SevenNet-0 (machine-learned potential) run on CdSiF₆ (R3̄), (101̄0)-plane biaxial strain: +1% finished: strain-induced change in total energy = 0.540 meV/atom, ⟨σ_∥⟩ (tension positive) = 0.623 GPa